DFT results

| compound | symmetry | method | remark | E_form [eV per atom] |
|---|---|---|---|---|
| tetragonal manganese gold nitride Mn3AuN | P-4m2 | PBEsol | doubtful: two programs disagree under PBEsol | -0.31 |
| Co2NiAl | P4/mmm | r2SCAN | - | -0.26 |
| KScBi2O6 | R3 | TM | - | -1.84 |
| Zr3N4 | Pnma | HSE06 | - | -1.69 |
| rhombohedral tungsten gallium carbide W2GaC | R3m | PBEsol | - | 0.02 |
| Ti2NbSb | P4/mmm | MS-B86bl | - | -0.40 |
| orthorhombic titanium vanadium carbide TiV2C2 | Immm | PBEsol | - | -0.71 |
| hexagonal intermetallic CoNi7 | P-6m2 | r2SCAN | - | 0.04 |